Computed values

DFT (PBEsol) gives MgZn3O4 (#156) (+2% biaxial strain in the (0001) plane) an electron effective mass m* of 0.19 m0. DFT (PBE) predicts that ScLaCrGa6 (#216) has a density of 6.288 g/cm3, an average nearest-neighbor distance of 2.635 Å, a cell length a of 8.841 Å and a mean bond length between the Sc site and its 12 nearest neighbours of 3.138 Å.